First-principles data

Compound	Symmetry	Case	Theory	Remark	Result
Ba-Au compound Ba3Au4	R-3, no. 148	Au-site Cu (Cu_Au) (site 1 of 3), substituted fraction x = 1/16	HSE	-	mean density of states in a window of roughly ±0.4 eV centred on E_F 0.504 states/eV per atom
Au-In compound Au3In	Pm-3m, no. 221	neutral N at an interstitial site (N_i), 32 atoms per supercell	HSEsol	-	mean density of states in a window of roughly ±0.4 eV centred on E_F 0.285 states/eV per atom
HfTiSnSe5S	Cm, no. 8	-	rev-vdW-DF2	-	mean density of states in a window of roughly ±0.4 eV centred on E_F 0.258 states/eV per atom; E_mix (ref. HfTiSnS6 and HfTiSnSe6, both Cm) -4.812 meV atom⁻¹
La8Bi4SbTe3	R-3m, no. 166	-	r²SCAN+D4+SOC	-	mean density of states in a window of roughly ±0.4 eV centred on E_F 0.430 states/eV per atom
famatinite-type Cu3SbSe4	-	Sb-site Ru (Ru_Sb), substituted fraction x = 1/4	HSEsol	-	mean density of states in a window of roughly ±0.4 eV centred on E_F 0.161 states/eV per atom
D022 TaAl3	-	-	vdW-DF3-opt1	-	mean density of states in a window of roughly ±0.4 eV centred on E_F 0.192 states/eV per atom
AuSb2F12	P-1, no. 2	neutral F-site vacancy (V_F) (site 3 of 6), 30 atoms per supercell	r²SCAN	doubtful: a missing or small moment may come from starting with too little spin, or none	mean density of states in a window of roughly ±0.4 eV centred on E_F 0.192 states/eV per atom
gillardite (H6Cu3NiO6Cl2)	-	neutral Ar at an interstitial site (Ar_i), 36 atoms per supercell	r²SCAN	-	mean density of states in a window of roughly ±0.4 eV centred on E_F 0.024 states/eV per atom; spin polarization near the Fermi level -44.41 %; net magnetic moment of the simulation cell (spin only) 10 μ_B; highest spin moment of any atom 1.696 μ_B
Ni3Si	Pm-3m	Cu substituting for Ni, 1 in 24	r²SCAN+rVV10	-	mean density of states in a window of roughly ±0.4 eV centred on E_F 0.521 states/eV per atom
Ti7RhAl4C4 (titanium rhodium aluminum carbide)	P-3m1, no. 164	mid pair	DFT-LDA	-	mean density of states in a window of roughly ±0.4 eV centred on E_F 0.483 states/eV per atom
Ir-Fe-Sn compound Ir9FeSn8	C2/m, no. 12	near configuration	GGA-PBEsol	-	mean density of states in a window of roughly ±0.4 eV centred on E_F 0.517 states/eV per atom; spin polarization near the Fermi level -3.43 %; net magnetic moment of the simulation cell (spin only) 7.238 μ_B; highest spin moment of any atom 3.005 μ_B; pair binding energy (negative = bound) -0.142 eV
Pd2AuSnSb	P3m1	Al substituting for Sn, 1 in 6	r²SCAN	-	mean density of states in a window of roughly ±0.4 eV centred on E_F 0.353 states/eV per atom
HfCoGe (hafnium cobalt germanide)	P4/nmm, no. 129	Ge-site Ga (Ga_Ge), substituted fraction x = 1/8	BEEF-vdW	-	mean density of states in a window of roughly ±0.4 eV centred on E_F 0.728 states/eV per atom
LaY2AlC (lanthanum yttrium aluminum carbide)	P2/m, no. 10	La-site Zr (Zr_La), substituted fraction x = 1/6	r²SCAN	-	mean density of states in a window of roughly ±0.4 eV centred on E_F 0.384 states/eV per atom
Mg-La compound MgLa7	Fm-3m, no. 225	-	r²SCAN	-	mean density of states in a window of roughly ±0.4 eV centred on E_F 1.269 states/eV per atom
Ba2Mg2PbGe (barium magnesium lead germanide)	Imma, no. 74	-	DFT-LDA	-	mean density of states in a window of roughly ±0.4 eV centred on E_F 0.242 states/eV per atom; E_mix (ref. BaMgPb and BaMgGe, both P4/nmm) 18.43 meV atom⁻¹